crystal	space group	functional	Re(ε) at 633 nm	imaginary part of the dielectric constant at a wavelength of 633 nm
Sc2Pt2Ge3	Cmcm, #63	r2SCAN	7.1	24
Mg2Cu3Ga2	C2/m, #12	r2SCAN	-13	30
hexagonal Mn3Sn	P63/mmc	r2SCAN	-1.6	19
Co2Al5	P6_3/mmc, #194	r2SCAN	9.5	24